Simulation summary

1. MgCo6GaC2 (Fm-3m), +3% uniaxial strain along [111]: BEEF-vdW density of states within about 0.2 eV of the Fermi level 0.664 states/eV per atom, spin polarisation near the Fermi level -41.16 %, largest spin moment on one atom 0.222 μB
2. tetragonal PtHg$_8$ (I4/mmm, tetragonal): r²SCAN+SOC density of states within about 0.2 eV of the Fermi level 0.419 states/eV per atom
3. Ta2MoS5Se (Cm): HSE06+D3(BJ) density of states within about 0.2 eV of the Fermi level 0.439 states/eV per atom
4. tetragonal W$_8$Pt (I4/mmm, tetragonal): optB86b-vdW density of states within about 0.2 eV of the Fermi level 0.804 states/eV per atom
5. FeB2 (P6/mmm): AM05 density of states within about 0.2 eV of the Fermi level 0.665 states/eV per atom, mean Fermi velocity 3.330 10⁵ m/s, spin polarisation near the Fermi level -44.69 %, largest spin moment on one atom 0.580 μB
6. Ru3Ge (Pm-3m): r²SCAN+SOC density of states within about 0.2 eV of the Fermi level 1.098 states/eV per atom, largest spin moment on one atom 1.090 μB, largest orbital moment on one atom, in size 0.064 μB
7. Co2CuAl (P4/mmm), on the lattice of Ru2CuAl: mBEEF density of states within about 0.2 eV of the Fermi level 0.511 states/eV per atom, mean Fermi velocity 3.875 10⁵ m/s, spin polarisation near the Fermi level -24.51 %, largest spin moment on one atom 1.472 μB
8. W2ZrS5Te (P3m1): optB88-vdW density of states within about 0.2 eV of the Fermi level 0.244 states/eV per atom